DFT results

crystal & symmetry & functional & first-step weight loss due to F$_{2}$ release [%] \\
\hline
MnLiF$_{4}$ & C2/m & r2SCAN+U & 6.9 \\
Ba2SnF8 & C2/m & r²SCAN & 7.0 \\